Calculated properties

1. RbLaO2 (P63/mmc), on the lattice of KLaO2: PBEsol theoretical smallest direct gap 3.545 eV
2. rhombohedral CaB2TiO6 (R-3c, rhombohedral): HSE06 theoretical smallest direct gap 5.039 eV
3. rhombohedral Sr2AsBr (R-3m, rhombohedral), +2.4% isotropic strain within the (0001) plane: TPSS theoretical smallest direct gap 1.507 eV
4. rhombohedral YC3O6H3 (R3m, rhombohedral): r2SCAN theoretical smallest direct gap 4.560 eV